Simulation summary

Compound & Case & Theory & Remark & Average bond length for the stretching mode [Å] & Longitudinal interatomic force constant (Cartesian IFC) of the bond [eV/Å²] & Share of the assigned vibration in the band [%] \\
\hline
clean Ru(0001) surface & band of the Ru-O stretch of O bonded to Mo and Ru (mixed with the Mo-Cl stretch of Cl bonded to Mo; one mode per cell) at the reacting site after the step MoO2Cl2 → MoOCl2* + O*, 1.0 nm² cell & r²SCAN+rVV10 & the product may have lower forms & 2.109 & 5.2 & 79 \\